Compound & System & Method & Remark & Quadrupole coupling C_Q of ²H [MHz] & Field-gradient asymmetry η \\
\hline
a-GaZnO (Ga:Zn = 1:2) & H atom (of a hydroxyl; nearest O at 1.027 and 1.45 Å; its O has Zn at 1.91 Å (which has 4 O), Zn at 2.03 Å (4 O), Zn at 2.19 Å (5 O)) at interstitial H (charge -1; as a hydroxyl; nearest metals Zn at 2.2 Å, Zn at 2.4 Å, Zn at 2.5 Å, Zn at 2.6 Å and Zn at 2.7 Å) & r2SCAN & such values missed their lab check, which had only other elements; a learned potential made the glass; metals trap two of the electrons, and in HSE06 such forms are almost never as stable as charge +1; includes a lasting rearrangement of the glass & 0.134 & 0.17 \\
amorphous Ga-Zn oxide (Ga:Zn = 1:5) & H atom (of a hydroxyl; nearest O at 0.970 and 2.86 Å; its O has Zn at 2.06 Å (which has 4 O), Zn at 2.14 Å (5 O), Ga at 2.15 Å (5 O)) at interstitial H (charge +1; as a hydroxyl; nearest metals Zn at 2.5 Å, Zn at 2.5 Å, Ga at 2.7 Å, Zn at 2.9 Å and Zn at 3.3 Å) & HSE06 on r²SCAN geometries & such values missed their lab check, which had only other elements; a learned potential made the glass & 0.297 & 0.02 \\
a-InGaZnO (In:Ga:Zn = 3:1:1) & H atom (neighbours Zn at 1.60 Å (which has 4 O), Zn at 1.68 Å (2 O); nearest O at 2.60 and 2.82 Å) at an O vacancy holding one H (charge -1; as H on metal; the missing O was bonded to 2 In and 2 Zn; nearest metals Zn at 1.7 Å, Zn at 1.9 Å, In at 2.4 Å, Zn at 2.5 Å and Ga at 3.2 Å) & r2SCAN & such values missed their lab check, which had only other elements; a learned potential made the glass; it may ionize in a larger cell; metals trap two of the electrons, and in HSE06 such forms are almost never as stable as charge +1; includes a lasting rearrangement of the glass & 0.100 & 0.06 \\
a-GaZnO (Ga:Zn = 1:1) & H atom (neighbours Ga at 1.63 Å (which has 3 O), Zn at 1.88 Å (3 O); nearest O at 2.82 and 2.92 Å) at an O vacancy holding one H (charge -1; as H on metal; the missing O was bonded to 1 Ga and 2 Zn; nearest metals Ga at 1.7 Å, Zn at 2.0 Å, Zn at 2.3 Å, Zn at 2.8 Å and Ga at 3.6 Å) & r2SCAN & such values missed their lab check, which had only other elements; a learned potential made the glass; it may ionize in a larger cell; metals trap two of the electrons & 0.067 & 0.29 \\
amorphous In-Ga oxide (In:Ga = 2:1) & H atom (neighbours In at 1.79 Å (which has 5 O), In at 1.84 Å (5 O); nearest O at 2.24 and 2.60 Å) at an O vacancy holding one H (charge -1; as H on metal; the missing O was bonded to 2 In and 1 Ga; nearest metals Ga at 1.6 Å, In at 1.9 Å, In at 2.4 Å, In at 3.1 Å and Ga at 3.1 Å) & r2SCAN & such values missed their lab check, which had only other elements; a learned potential made the glass; metals trap two of the electrons, and in HSE06 such forms are almost never as stable as charge +1 & 0.066 & 0.34 \\
amorphous Ga-Zn oxide (Ga:Zn = 2:1) & H atom (of a hydroxyl; nearest O at 0.988 and 1.63 Å; its O has Zn at 1.85 Å (which has 4 O), Zn at 1.95 Å (3 O)) at interstitial H (charge -1; as a hydroxyl; nearest metals Zn at 2.3 Å, Ga at 2.4 Å, Ga at 2.5 Å, Zn at 2.6 Å and Ga at 3.3 Å) & r2SCAN & such values missed their lab check, which had only other elements; a learned potential made the glass; it may ionize in a larger cell; metals trap two of the electrons & 0.214 & 0.06 \\
a-InZnO (In:Zn = 1:2) & H atom (of a hydroxyl; nearest O at 1.016 and 1.61 Å; its O has Zn at 1.88 Å (which has 4 O), In at 2.13 Å (5 O)) at interstitial H (charge +1; as a hydroxyl; nearest metals Zn at 2.3 Å, In at 2.7 Å, Zn at 2.8 Å, In at 2.9 Å and Zn at 3.0 Å) & LAK on r²SCAN geometries & such values missed their lab check, which had only other elements; a learned potential made the glass; includes a lasting rearrangement of the glass & 0.154 & 0.08 \\
a-InGaZnO (In:Ga:Zn = 1:3:2) & H atom (of a hydroxyl; nearest O at 0.983 and 1.94 Å; its O has Ga at 2.05 Å (which has 3 O), Zn at 2.11 Å (4 O), In at 2.34 Å (6 O)) at interstitial H (charge -1; as a hydroxyl; nearest metals Ga at 2.3 Å, Zn at 2.4 Å, Zn at 2.7 Å, In at 2.8 Å and Ga at 2.8 Å) & LAK on r²SCAN geometries & such values missed their lab check, which had only other elements; a learned potential made the glass; metals trap two of the electrons, and in HSE06 such forms are almost never as stable as charge +1; includes a lasting rearrangement of the glass & 0.239 & 0.08 \\
a-InGaZnO (In:Ga:Zn = 1:1:4) & H atom (of a hydroxyl; nearest O at 1.008 and 1.69 Å; its O has Ga at 1.92 Å (which has 5 O), Zn at 2.00 Å (4 O), In at 2.35 Å (6 O)) at interstitial H (charge +1; as a hydroxyl; nearest metals Zn at 2.4 Å, Ga at 2.4 Å, Zn at 2.6 Å, In at 2.7 Å and Ga at 2.8 Å) & r2SCAN & such values missed their lab check, which had only other elements; a learned potential made the glass; includes a lasting rearrangement of the glass & 0.179 & 0.09 \\
a-InGaZnO (In:Ga:Zn = 2:3:1) & H atom (neighbours Ga at 1.60 Å (which has 4 O), In at 2.31 Å (5 O); nearest O at 2.58 and 2.63 Å) at an O vacancy holding one H (charge +1; as H on metal; the missing O was bonded to 2 In and 2 Ga; nearest metals Ga at 1.9 Å, Ga at 2.4 Å, In at 2.4 Å, In at 2.8 Å and In at 3.4 Å) & r2SCAN & such values missed their lab check, which had only other elements; a learned potential made the glass & 0.066 & 0.15 \\
a-InGaZnO (In:Ga:Zn = 2:1:2) & H atom (neighbours Ga at 1.62 Å (which has 3 O), Zn at 1.77 Å (3 O); nearest O at 2.79 and 2.83 Å) at an O vacancy holding one H (charge +1; as H on metal; the missing O was bonded to 1 In, 1 Ga and 1 Zn; nearest metals Ga at 1.9 Å, Zn at 2.2 Å, Zn at 2.7 Å, In at 3.0 Å and Ga at 3.7 Å) & r2SCAN & such values missed their lab check, which had only other elements; a learned potential made the glass & 0.078 & 0.22 \\
a-GaZnO (Ga:Zn = 5:1) & H atom (of a hydroxyl; nearest O at 1.007 and 1.55 Å; its O has Ga at 1.86 Å (which has 4 O), Ga at 2.04 Å (5 O)) at interstitial H (charge +1; as a hydroxyl; nearest metals Ga at 2.3 Å, Ga at 2.5 Å, Zn at 2.6 Å, Ga at 2.6 Å and Zn at 3.1 Å) & r2SCAN & such values missed their lab check, which had only other elements; a learned potential made the glass & 0.171 & 0.10 \\
a-InGaZnO (In:Ga:Zn = 4:1:1) & H atom (neighbours Zn at 1.64 Å (which has 3 O), In at 2.06 Å (6 O); nearest O at 2.56 and 2.63 Å; H at 2.09 Å) at an O vacancy holding two H (charge 0; as two H on metals; the missing O was bonded to 3 In and 1 Zn; nearest metals In at 2.2 Å, Zn at 2.2 Å, In at 2.3 Å, In at 2.5 Å and Ga at 3.2 Å) & r2SCAN & such values missed their lab check, which had only other elements; a learned potential made the glass & 0.047 & 0.50 \\
a-InGaZnO (In:Ga:Zn = 1:4:1) & H atom (neighbours Zn at 1.71 Å (which has 3 O), Zn at 1.79 Å (4 O), In at 2.32 Å (5 O); nearest O at 2.61 and 2.64 Å) at an O vacancy holding one H (charge +1; as H on metal; the missing O was bonded to 1 In, 1 Ga and 2 Zn; nearest metals Zn at 1.9 Å, Zn at 1.9 Å, In at 2.2 Å, Ga at 2.5 Å and Ga at 3.6 Å) & HSE06 on r²SCAN geometries & such values missed their lab check, which had only other elements; a learned potential made the glass & -0.040 & 0.38 \\
a-InZnO (In:Zn = 2:1) & H atom (of a hydroxyl; nearest O at 0.986 and 1.83 Å; its O has In at 2.21 Å (which has 6 O), In at 2.23 Å (5 O)) at an O vacancy holding two H (charge +2; as one H on metal and a hydroxyl; the missing O was bonded to 4 In; nearest metals In at 1.9 Å, In at 2.0 Å, In at 2.4 Å, In at 2.6 Å and In at 3.3 Å) & r2SCAN & such values missed their lab check, which had only other elements; a learned potential made the glass; includes a lasting rearrangement of the glass & 0.230 & 0.09 \\
a-Ga$_2$O$_3$ & H atom (of a hydroxyl; nearest O at 0.979 and 1.91 Å; its O has Ga at 2.05 Å (which has 6 O), Ga at 2.12 Å (5 O), Ga at 2.19 Å (5 O)) at interstitial H (charge +1; as a hydroxyl; nearest metals Ga at 2.5 Å, Ga at 2.5 Å, Ga at 2.6 Å, Ga at 2.8 Å and Ga at 2.8 Å) & r2SCAN & such values missed their lab check, which had only other elements; a learned potential made the glass & 0.253 & 0.03 \\